{"formula": "Al3O3(PO4)", "sg": "R3m", "xc": "r2SCAN meta-GGA", "static εr": 7.0}